Computed values

| compound | symmetry | system | method | mean nearest-neighbour distance [Å] | separation of the film's two opposite outermost atomic planes [Å] | separation of the closest pair of atoms [Å] |
|---|---|---|---|---|---|---|
| FeCoB₂ | Amm2, no. 38 | (0 1 0) facet, 5.7 Å thick layer | GGA-PBE | 1.923 | 4.264 | 1.769 |
| C54-titanium disilicide | - | (0 0 1) facet, 8.5 Å thick layer | GGA-PBEsol | 2.503 | 6.397 | 2.479 |
| ordered Hf₀.₅Zr₀.₅N | P6̄m2, no. 187 | (112̄0) facet, 6.3 Å thick layer | GGA-PBE | 2.137 | 4.743 | 2.067 |
| ordered In₀.₈Ga₀.₂P | R3m, no. 160 | (112̄0) facet, 4.1 Å thick layer | r2SCAN meta-GGA | 2.428 | 2.612 | 2.282 |
| CaHgF₂I₂ | R3̄m, no. 166 | (112̄0) facet, 7.8 Å thick layer | GGA-PBEsol | 2.402 | 7.636 | 2.140 |
| In₂AlP₂Sb | Imm2, no. 44 | (0 1 0) facet, 8.6 Å thick layer | r2SCAN meta-GGA | 2.518 | 6.977 | 2.397 |
| ordered GaP₀.₅As₀.₅ | P3m1, no. 156 | (112̄0) facet, 5.9 Å thick layer | GGA-PBEsol | 2.356 | 4.457 | 2.304 |
| monoclinic dicopper tin trisulfide | - | (0 1 0) facet, 5.8 Å thick layer | GGA-PBE | 2.300 | 4.196 | 2.249 |